First-principles data

When Ti on the Al site (Ti_Al) in wurtzite AlN (space group P6_3mc) (charge 0, spin 1/2, about Cs symmetry, nucleus: Al with 4 N at 1.86 to 1.90 Å, 3.17 Å from the atom with the most spin, mean of 2 alike) is calculated with DFT-HSE06 (remark: the isotropic part lacks core polarization), the principal ²⁷Al hyperfine coupling of smallest magnitude is 11.7 MHz, the aluminum-27 A-tensor principal value ranked second by magnitude is 12.4 MHz and the aluminum-27 A-tensor principal value with the largest magnitude is 15.2 MHz.